CaCu (P21/m) by r2SCAN meta-GGA -> stiffness matrix element C46 0.2 GPa